When YTiNbO6 (P21/c) is calculated with r2SCAN, the mean atomic volume is 11.7 Å³ per atom.
We ran r2SCAN on CoY₂C₄ (Ibam) and found that its mean atomic volume is 12.9 Å³ per atom.